Simulation summary

According to r²SCAN, AlIrLiTa [F-43m] has a hole mass (harmonic mean over directions) of 0.295 m_e.